Computed values

the reaction BH2OC(CF3)(CHC(CF3)(O))* → BHOC(CF3)(CHC(CF3)(O))* + H* on Ru(0001) / optB88-vdW//rev-vdW-DF2 (remark: not checked against measurements) / reaction energy E_rxn, non-interacting separate adsorbates -0.23 eV
surface reaction MoF6* + H* ⟶ MoF5* + HF* on the Mo(110) slab / r²SCAN+rVV10//rev-vdW-DF2 (remark: this method puts whole depositions too far uphill; an adsorbed state has a lower form, perhaps behind a barrier) / reaction energy E_rxn, non-interacting separate adsorbates -0.05 eV